[RPBE] BC8, free-standing 2D crystal, long dopant–dopant distance (remark: doubtful): total magnetic moment per cell = 0.050 μB
[r²SCAN] rhombohedral Pb2SSe (space group #166), (11-20)-oriented surface, 4.3 Å thick layer: ionization potential (IP) = 5.0 eV
[LDA] trigonal ZrTe2 (space group #164), free-standing 2D crystal, 4 monolayers: work function = 5.1 eV
[GGA-PBE] full-Heusler VMn2Al, (110)-oriented surface, 8.2 Å thick layer (remark: doubtful): DOS within ~0.2 eV of EF = 0.858 states/eV per atom, degree of spin polarisation around EF = -32.05 %, maximum atom-resolved spin moment = 2.669 μB
[LDA] Cd2Al4Se7S (space group R3m): V/N = 22 Å^3/atom
[MACE-MPA-0 (machine-learned potential)] rhombohedral Mg2Zn2TeSe3 (space group #160): formation enthalpy = -0.9 eV per atom
[r²SCAN] tetragonal HfZr4O10 (space group #87), vanadium-on-Hf substitution, 1 out of 4 (remark: doubtful: it includes the strain energy of another functional's geometry): ΔE_sub = 5.0 eV
[GGA-PBE] orthorhombic Co2NiSi6 (space group #71): DOS within ~0.2 eV of EF = 0.222 states/eV per atom